{"formula": "tetragonal lead titanium oxide", "sg": "P4mm", "case": "rhenium on the lead site", "xc": "r²SCAN", "remark": "this charge state isn't settled", "Bader charge of the Re atom in charge state +4 [e]": 2.74, "Bader charge of the Re atom in charge state +3 [e]": 2.53, "Bader charge of the Re atom in charge state +2 [e]": 2.20, "Bader charge of the Re atom in charge state -1 [e]": 1.12, "Bader charge of the Re atom in charge state -3 [e]": 0.64}